Simulation summary

r²SCAN+rVV10 gives the band of the antisymmetric C-H stretch of CH3 bonded to N (the lower in wavenumber of 2 such; 5 modes per cell) at the reacting site after the step Si-H* + Hf(NEtMe)4 → Si-Hf(NEtMe)3* + HNEtMe on H/Si(100)-(2×1) at 1 ML coverage (one H on each dimerized Si) (1.2 nm² supercell) (remark: the product may have lower forms) a mean length of the stretching bonds of 1.100 Å and a Cartesian force constant between the bond's two atoms (along the bond) of 27.8 eV/Å².